Cu2Al2Te3S in C2, vacancy on the copper sublattice (VCu); r2SCAN+rVV10 with HSE06 band edges; E(0/-) - E_VBM: 0.06 eV; E_CBM - E(0/-): 2.00 eV
β-zinc oxalate, sulfur replacing oxygen (SO), 4e Wyckoff site, (x, y, z) = (0.2, 0.2, 0.82); r2SCAN with HSE06 band edges (remark: further charges may be stable); E(+/0) - E_VBM: 0.97 eV; E_CBM - E(+/0): 4.21 eV
Zr5Si4 in P41212, dilute La solute; r2SCAN (remark: it replaces Zr); enthalpy of solution at saturation: 0.67 eV; solute relaxation volume: 13.9 Å³ per solute atom
antiperovskite Sc3InN in Pm-3m, (100) surface, ending in ScIn over Sc2N and, on the other side, ending in Sc2N over ScIn; r2SCAN; average surface energy: 1.46 J/m^2; average of the principal surface stresses (mean of both faces, tension positive): 2.1 N/m
Cr3RhN(111) surface in Pm-3m, N-terminated, with Cr3Rh beneath; r2SCAN; vacuum work function: 5.10 eV
Ba2MgC6O6N6 in R-3, vacancy on the magnesium sublattice (VMg); r2SCAN with HSE06 band edges (remark: further charges may be stable); E(-/2-) - E_VBM: 1.56 eV; E_CBM - E(-/2-): 4.14 eV
gallium nitride, magnesium replacing gallium next to magnesium replacing gallium (MgGa–MgGa); HSE06 (remark: shallow levels aren't counted); upper limit of the stable charge-state range: -1 e; lowest charge at which the defect is stable: -2 e
Ba2Ru3O9(110) surface in I23, O-terminated, with Ru beneath and, on the other side, O-terminated, with O and BaRuO4 beneath; r2SCAN; average surface energy: 0.93 J/m^2; average of the principal surface stresses (mean of both faces, tension positive): 0.3 N/m
Zr2WO4(PO4)2 in Pbcn, Nb on Zr's site; HSE06; E(+/0) - E_VBM: 3.54 eV; E_CBM - E(+/0): 1.74 eV
Sr7Zr(BO3)6(10-11) surface in R-3, Sr-terminated, with O beneath and, on the other side, BO-terminated, with O beneath; r2SCAN; average surface energy: 0.94 J/m^2; occupied surface-state energy relative to the VBM: 0.64 eV; average of the principal surface stresses (mean of both faces, tension positive): 0.3 N/m
CaxSr1−xMoO4 (x = 0.65) in I4_1/a, random alloy; HSE06; Ec(k ≈ (0.35, 0.54, 0)) − E_VBM: 5.29 eV
Fe5B2(001) surface in Cmmm, terminated by half a layer of Fe, with Fe2B2 beneath; r2SCAN; surface energy γ: 2.93 J/m^2